formula	space group	case	functional	remark	result
Al2 As1 P1	Pmc21	ε_[100] = +0.5%, uniaxial	HSE	-	calculated band gap 2.42 eV
Au1 Na1 Se2 Sr1	P2/c	-	MACE-MPA-0 (machine-learned potential)	-	shear modulus (Hill average) 13.02 GPa; Young's modulus (Hill average) 34.24 GPa; Poisson's ratio (Hill average) 0.315; longitudinal speed of sound in a polycrystal 2.963 km/s; transverse speed of sound in a polycrystal 1.541 km/s; elastic Debye temperature 168.7 K
Fr1 La1 O2	P63/mmc	-	GGA-PBEsol	-	calculated band gap 2.77 eV
Ag1 Au2 Cu2	C2/c	biaxially strained by +1.5% in the (001) plane	GGA-PBEsol	-	volume 15.0 Å³ per atom
Al2 Fe3 Ga1	P4/mmm	biaxially strained by -1.2% in the (001) plane	GGA-PBEsol	-	calculated band gap 0.00 eV
V3WGa2C2	P3m1	-	MS-PBEl	-	energy of formation -0.41 eV per atom
In4GaP2Sb3	R3m	-	GGA-PBEsol	-	lowest optical phonon at the zone centre (negative if imaginary) 26.13 cm⁻¹
In1 Lu2	P63/mmc	-	r2SCAN+SOC	-	energy of formation -0.43 eV per atom
wolframite-type gallium tantalate	-	-	r2SCAN+D3(BJ)	doubtful	hole mass (harmonic mean over directions) 2.114 m_e
Au2 Ba1 Si1	Pmmn	-	HSE	-	energy of formation -0.43 eV per atom
S5 Te1 Zr3	P3m1	-	r2SCAN+D3(BJ)	-	lowest optical phonon at the zone centre (negative if imaginary) 22.05 cm⁻¹
Ir2 P2 Sr1	P3221	-	r²SCAN	without LO-TO splitting	top optical phonon 492 cm⁻¹
Be1 Hg3 S2 Se2	Fmm2	biaxially strained by -2% in the (001) plane	HSE	-	lowest optical phonon at the zone centre (negative if imaginary) 26.59 cm⁻¹
calcium hexafluorozirconate	R-3	cell parameters taken from CaTiF6	rSCAN	-	calculated band gap 7.97 eV
Au1 Ni1 Y1 Zn1	R3m	biaxially strained by +0.75% in the (0001) plane	SevenNet-l3i5 (machine-learned potential)	-	lowest optical phonon at the zone centre (negative if imaginary) 93.21 cm⁻¹
Ge1 Mg2 O8 Sn1 Zn2	C2/m	-	r²SCAN	-	energy of formation -2.13 eV per atom